Simulation summary

scalar-relativistic ωB97M-V run on isolated neutral Pt–Pb diatomic system, state: lowest found, energy reference: free atoms (remark: not checked against measurements; lacks spin-orbit coupling, which matters here) finished: interaction potential at an internuclear distance of 1.2 Å = 160.7 eV, interaction potential at an internuclear distance of 1.3 Å = 104.4 eV, interaction potential at an internuclear distance of 1.4 Å = 67.69 eV, interaction potential at an internuclear distance of 1.5 Å = 42.96 eV, interaction potential at an internuclear distance of 1.6 Å = 26.09 eV, interaction potential at an internuclear distance of 1.8 Å = 7.741 eV
scalar-relativistic CCSD(T) run on an isolated pair of neutral Cl and Ta atoms, lowest electronic state found, relative to the separate atoms (remark: not checked against measurements) finished: interaction potential at an internuclear distance of 0.9 Å = 206.8 eV
scalar-relativistic CCSD(T) run on isolated neutral Ti–Re diatomic system, state: lowest found, energy reference: free atoms (remark: not checked against measurements; lacks spin-orbit coupling, which matters here; less sure, as one determinant describes the pair poorly) finished: interaction potential at an internuclear distance of 1.8 Å = -2.107 eV, interaction potential at an internuclear distance of 2 Å = -2.183 eV
scalar-relativistic Hartree-Fock run on isolated neutral H–F diatomic system, state: lowest found, energy reference: free atoms (remark: not checked against measurements) finished: interaction potential at an internuclear distance of 0.25 Å = 151.7 eV, interaction potential at an internuclear distance of 0.3 Å = 96.45 eV, interaction potential at an internuclear distance of 0.35 Å = 61.60 eV, interaction potential at an internuclear distance of 0.4 Å = 39.02 eV, interaction potential at an internuclear distance of 0.45 Å = 24.12 eV, interaction potential at an internuclear distance of 0.5 Å = 14.17 eV
scalar-relativistic LDA run on isolated neutral Mo–Ag diatomic system, state: lowest found, energy reference: free atoms (remark: not checked against measurements) finished: interaction potential at an internuclear distance of 1.3 Å = 51.99 eV, interaction potential at an internuclear distance of 1.4 Å = 33.67 eV, interaction potential at an internuclear distance of 1.5 Å = 21.65 eV, interaction potential at an internuclear distance of 1.6 Å = 13.45 eV, interaction potential at an internuclear distance of 1.8 Å = 4.435 eV, interaction potential at an internuclear distance of 2 Å = 0.443 eV
scalar-relativistic PBE0 run on isolated neutral C–Os diatomic system, state: lowest found, energy reference: free atoms (remark: not checked against measurements; lacks spin-orbit coupling, which matters here) finished: interaction potential at an internuclear distance of 1.4 Å = -3.868 eV, interaction potential at an internuclear distance of 1.5 Å = -5.734 eV
scalar-relativistic MP2 run on isolated neutral Cl–Os diatomic system, state: lowest found, energy reference: free atoms (remark: not checked against measurements; lacks spin-orbit coupling, which matters here) finished: interaction potential at an internuclear distance of 1.6 Å = 3.778 eV, interaction potential at an internuclear distance of 1.8 Å = -1.488 eV, interaction potential at an internuclear distance of 2 Å = -3.114 eV
scalar-relativistic LDA run on isolated neutral Y–W diatomic system, state: lowest found, energy reference: free atoms (remark: not checked against measurements; lacks spin-orbit coupling, which matters here) finished: interaction potential at an internuclear distance of 1.1 Å = 134.4 eV, interaction potential at an internuclear distance of 1.2 Å = 83.14 eV, interaction potential at an internuclear distance of 1.3 Å = 50.83 eV, interaction potential at an internuclear distance of 1.4 Å = 29.93 eV, interaction potential at an internuclear distance of 1.5 Å = 16.65 eV, interaction potential at an internuclear distance of 1.6 Å = 8.337 eV
scalar-relativistic PBE0 run on isolated neutral He–Co diatomic system, state: lowest found, energy reference: free atoms (remark: not checked against measurements) finished: interaction potential at an internuclear distance of 2 Å = 0.457 eV, interaction potential at an internuclear distance of 2.2 Å = 0.378 eV, interaction potential at an internuclear distance of 2.4 Å = 0.249 eV, interaction potential at an internuclear distance of 2.6 Å = 0.153 eV, interaction potential at an internuclear distance of 2.8 Å = 0.090 eV
scalar-relativistic r2SCAN run on isolated neutral Si–Mn diatomic system, state: lowest found, energy reference: free atoms (remark: not checked against measurements) finished: interaction potential at an internuclear distance of 0.15 Å = 11838.7 eV, interaction potential at an internuclear distance of 0.2 Å = 6775.5 eV, interaction potential at an internuclear distance of 0.25 Å = 4328.0 eV, interaction potential at an internuclear distance of 0.3 Å = 2870.5 eV, interaction potential at an internuclear distance of 0.35 Å = 1939.0 eV, interaction potential at an internuclear distance of 0.4 Å = 1354.2 eV
scalar-relativistic CCSD(T) run on isolated neutral Li–Au diatomic system, state: lowest found, energy reference: free atoms (remark: not checked against measurements) finished: interaction potential at an internuclear distance of 1.5 Å = 1.360 eV, interaction potential at an internuclear distance of 1.6 Å = -0.233 eV, interaction potential at an internuclear distance of 1.8 Å = -2.074 eV
scalar-relativistic LDA run on isolated neutral S–Tc diatomic system, state: lowest found, energy reference: free atoms (remark: not checked against measurements) finished: interaction potential at an internuclear distance of 0.25 Å = 7483.6 eV, interaction potential at an internuclear distance of 0.3 Å = 4919.9 eV, interaction potential at an internuclear distance of 0.35 Å = 3424.5 eV, interaction potential at an internuclear distance of 0.4 Å = 2420.8 eV, interaction potential at an internuclear distance of 0.45 Å = 1722.6 eV, interaction potential at an internuclear distance of 0.5 Å = 1258.5 eV